Compound, Space group, Method, Vibrational free energy (50 K) [meV/atom], Vibrational free energy (100 K) [meV/atom], Vibrational free energy (200 K) [meV/atom], Vibrational free energy (298 K) [meV/atom], Vibrational free energy (600 K) [meV/atom], Vibrational free energy (1000 K) [meV/atom]
monoclinic C4 N5 Rb1, "P2₁/c, no. 14", DFT-r2SCAN, 121, 118, 105, 86, 1, -159
orthorhombic As1 S3 Y1, "Ama2, no. 40", r2SCAN+rVV10, 36, 31, 13, -16, -147, -379
Y6ZrO12, R-3, DFT-r2SCAN, 59, 57, 48, 31, -58, -234
hexagonal Co13 Pt3, "P6̄m2, no. 187", DFT-r2SCAN, 32, 29, 12, -16, -145, -376
double perovskite Ba₂LuRuO₆, -, DFT-r2SCAN, 54, 52, 39, 18, -86, -280
tetragonal Ge1 Sb1 Ti1, "P4/nmm, no. 129", DFT-r2SCAN, 32, 28, 11, -17, -147, -379
Ca4Ru6O19, I23, DFT-r2SCAN, 66, 65, 56, 40, -46, -214
orthorhombic Al1 La1 O3, "Cmcm, no. 63", DFT-r2SCAN, 71, 70, 61, 44, -41, -208
rhombohedral B1 Cl12 Sc7, "R3, no. 146", DFT-r2SCAN, 38, 36, 20, -5, -124, -341
orthorhombic Ba1 Te4 Y2, "Cmcm, no. 63", r2SCAN+rVV10, 17, 10, -20, -62, -235, -524
orthorhombic Mg1 S4 Ta2, "Imm2, no. 44", DFT-r2SCAN, 46, 44, 32, 11, -94, -292
Ba4Mn3O7(BO3), Amm2, r2SCAN+U, 62, 59, 48, 28, -70, -255
tetragonal Ba3 O5 Sc2 Te1, "P4/mmm, no. 123", DFT-r2SCAN, 45, 42, 26, 1, -116, -329
cubic Na1 Pr1 Te2, "Fd3̄m, no. 227", r2SCAN+rVV10, 18, 11, -18, -59, -229, -514
cubic Co1 Fe15, "Pm3̄m, no. 221", DFT-r2SCAN, 41, 39, 27, 5, -104, -308
orthorhombic La1 Pd1, "Cmcm, no. 63", DFT-r2SCAN, 14, 5, -29, -74, -259, -563